Computed values

LaAg4Sc3S8 [P3m1] by HSE06 hybrid DFT -> calculated VBM–CBM gap 2.6 eV
CrSbSe3 (chromium antimony triselenide) [Pnma] by r²SCAN+rVV10 -> volume 24 Å3/atom